{"compound": "rhombohedral Ba₂InBiO₆ (barium indium bismuth oxide)", "space_group": "No. 148", "method": "DFT-HSE06", "calculated energy band gap [eV]": 1.49}
{"compound": "CaPd2Sn", "space_group": "R-3m", "method": "DFT-r2SCAN", "remark": "without LO-TO splitting", "highest optical phonon frequency at Γ [cm⁻¹]": 215}